Computed values

| compound | case | method | remark | result |
|---|---|---|---|---|
| iPrOH adsorbed on fluorinated anatase TiO2(101), with 5.2 terminal F and 5.2 bridging F per nm² | intact molecule, surface coverage 0.86 nm^-2 | rev-vdW-DF2//r2SCAN+rVV10 | not checked against measurements | adsorption energy (negative if bound) -0.54 eV |
| IrH(PF3)4 adsorbed on Ir(111) precovered with 1.9 PF3 per nm² | 1.61 nm² cell | RPBE//rev-vdW-DF2 | the same calculation in rev-vdW-DF2 missed its lab check on clean surfaces; an adsorbed state may be short-lived; only a state on top of the layer, and a chemisorbed one may have been missed | adsorption energy (negative if bound) 0.38 eV |
| SiBr2I2 adsorbed on a Si-terminated ZrSi2(021) slab (axes c < a < b) | - | RPBE//rev-vdW-DF2 | the same calculation in rev-vdW-DF2 missed its lab check; some starts fell apart, so it may be short-lived | adsorption energy (negative if bound) 0.13 eV; formation energy (against HBr(g), SiH4(g), HI(g) and H2(g)) -2.34 eV |
| Zn(C2H5)2 on Ru(0001) + 3.1 Me-amd/nm² precoverage | 1.59 nm² cell, Me-amd: N,N'-dimethylacetamidinate | optB88-vdW//rev-vdW-DF2 | the same calculation in rev-vdW-DF2 missed its lab check on clean surfaces | adsorption energy (negative if bound) -0.83 eV |
| Ge(100)-(2×1) with one Cl on each dimer atom and adsorbed MoCl5 | intact molecule, surface coverage 0.78 nm^-2 | HSE06-D3//r2SCAN+rVV10 | not checked against measurements | adsorption energy (negative if bound) -0.52 eV |
| EtOH adsorbed on bare monoclinic ZrO2(001) | intact molecule, surface coverage 0.93 nm^-2 | r2SCAN+rVV10 | the surface is metastable, as it has a lower form; at best metastable, as a reacted form is lower in r2SCAN+rVV10 | adsorption energy (negative if bound) -1.78 eV |
| iPrOH adsorbed on a free monolayer of WS2 | coverage 0.72 per nm², intact | ωB97M-V//r2SCAN+rVV10 | not checked against measurements | adsorption energy (negative if bound) -0.38 eV |
| WF6 on fluorine-treated hexagonal La2O3(0001), F density 15.0 nm⁻² | intact molecule, surface coverage 0.83 nm^-2 | ωB97M-V//r2SCAN+rVV10 | not checked against measurements; one of several forms of this termination; the surface is metastable, as it has a lower form | adsorption energy (negative if bound) -0.73 eV |
| hexafluorobutadiene adsorbed on bare GaAs(110) | intact molecule, surface coverage 0.74 nm^-2 | RPBE-D3//r2SCAN+rVV10 | the same calculation in r2SCAN+rVV10 missed its lab check | adsorption energy (negative if bound) -0.65 eV |
| Mo(N(CH3)2)4 adsorbed on Mo(321) precovered with 13.2 O per nm² | 1.67 nm² cell | rev-vdW-DF2 | this method missed its lab check on clean surfaces; the layer has a lower arrangement that the search missed | adsorption energy (negative if bound) -4.32 eV |
| atomic Cl adsorbed on Si-terminated Mo3Si(110) precovered with 5.9 I per nm² | 1.35 nm² cell | RPBE//rev-vdW-DF2 | the same calculation in rev-vdW-DF2 missed its lab check on clean surfaces | adsorption energy (negative if bound) -1.76 eV; change in adsorption energy from the clean surface (positive if weaker) 1.11 eV |
| aluminum acetylacetonate species Al(acac)(CH3)2 on Rh(100) | acac: acetylacetonate | RPBE//rev-vdW-DF2 | the same calculation in rev-vdW-DF2 missed its lab check | adsorption energy (negative if bound) 0.12 eV; formation energy (against Al(s), CH4(g), H2O(g) and H2(g)) 5.91 eV |
| SiCl4 adsorbed on Si-terminated tetragonal WSi2(112) precovered with 14.5 Si per nm² | 1.24 nm² cell | rev-vdW-DF2 | this method missed its lab check on clean surfaces; an adsorbed state may be short-lived; the search may have missed a lower arrangement of the layer | adsorption energy (negative if bound) -0.42 eV; change in adsorption energy from the clean surface (positive if weaker) -0.01 eV |